Calculated properties

monoclinic IrNiO4 in P2/c, (001) slab, 10.0 Å film
functional: GGA-PBEsol
remark: doubtful
electron work function: 6.03 eV

Zn2InAl2, (100) film, about 10 Å thick (on the ordered crystal's own axes), with Tl for the outermost In
functional: r²SCAN
electron work function: 4.32 eV

monoclinic Ni3Sn2 in C2/m
functional: r²SCAN
near-Fermi-level density of states (DOS, window half-width ≈ 0.4 eV): 0.535 states/eV per atom

orthorhombic Al2O3 in Pbcn
functional: GW (G0W0@r2SCAN)
computed largest gap near EF: 8.652 eV
computed HOMO-LUMO gap: 8.652 eV
experiment: Al2O3 (phase not stated): band gap = 8.7 eV (approximate value)

rhombohedral KSmTe2 in R-3m
functional: PET-OMat-S (machine-learned potential)
atomic volume: 37.4 Å^3/atom

tetragonal WRu5Al4 in P4/mmm, Ru_{W}×, 40-atom cell
functional: r²SCAN
mean radial shift ⟨Δr⟩ of the defect's first neighbours (negative if inward): 0.016 angstrom
largest displacement magnitude among host-lattice atoms: 0.025 angstrom

monoclinic EuIn4 in C2/m, (100) slab, 11.1 Å film
functional: HSE
computed energy band gap: 0.00 eV

tetragonal Ca5ZnIn4 in P4/mmm, (110) slab, 8.0 Å film
functional: r²SCAN
remark: doubtful: the cells may differ in a second way, such as a distortion that only some of them made, so their differences needn't come from the stated change
average nearest-neighbor distance ⟨dNN⟩: 3.243 angstrom
geometric slab thickness excluding atomic radii: 5.668 angstrom